First-principles data

| crystal | space group | functional | remark | result |
|---|---|---|---|---|
| Nb₆Pd₇(112̄6) surface | R3̄m | r²SCAN | - | surface energy γ 1.81 J m⁻² |
| pyrochlore Pr₂Hf₂O₇ | - | r²SCAN | 4f levels left out | calculated E_gap 4.64 eV |
| La2Ni4ZnSi3 | P-4m2 | r²SCAN | - | volume 16.3 Å³ per atom |
| MoSeS | P3̄m1 | DD-r²SCANH with spin-orbit coupling | - | E_g^dir − E_g (DD-r2SCANH) 0.65 eV |